Computed values

near-interfacial V_O defect with one H atom added, a-HfO2 on a-Al2O3, depth in a-Al2O3 = 0.1 Å, relative to interface 1 by HISS (remark: one site in one model; the passivant doesn't stay bonded at the defect; the defect moves or rebonds away from this site; its depth differs with its charge; the same calculation in HSE06 missed its lab check) -> (+3/+1) charge transition level above the a-HfO2 VBM 4.31 eV